Task: estimate the PBEsol result for Pd3PtCu2Al2 in Fmm2.
Answer: enthalpy of formation -0.64 eV atom⁻¹

Task: estimate the r²SCAN+rVV10 result for Ta substituting for Nb in Ba3Nb2O7 in I4/mmm (1 in 4).
Answer: average DOS within approximately ±0.4 eV of the Fermi level 0.253 states/eV per atom

Q: What does HISS give for the TiNb(110) surface in I4/mmm, #139 (t_film = 14.7 Å)?
A: The calculated VBM–CBM gap is 0.00 eV.

Q: What does r²SCAN give for Pd3Au3InSb in Pm, #6?
A: The bulk modulus K is 137 GPa.

Task: estimate the PBEsol result for a neutral missing hafnium atom (site 2 of 4) in a sheet of Hf4ZrSTe9 (cell size N_atoms = 30) (remark: doubtful: the cell, or its vacuum, may be too small for this result).
Answer: mean outward relaxation of the nearest neighbours around the defect 0.026 angstrom and largest atomic shift in the host crystal 0.599 angstrom

Task: estimate the HSE06 result for a neutral missing antimony atom (next to 2 Sc and 4 Y) in Y5Sc3Sb8 in R-3m, #166 (32-atom supercell, referenced to the pure elements) (remark: doubtful: it includes the strain energy of another functional's geometry).
Answer: formation energy E_f 3.29 eV

Q: What does r²SCAN give for substitutional vanadium on the magnesium site in NiAs-type MgTe (on 1 of 36 sublattice sites)?
A: The ΔE_sub is 0.85 eV.

Task: estimate the optB88-vdW result for substitutional gallium on the antimony site in ScNi2Sb in Fm-3m, #225 (on 1 of 8 sublattice sites).
Answer: average DOS within approximately ±0.4 eV of the Fermi level 0.560 states/eV per atom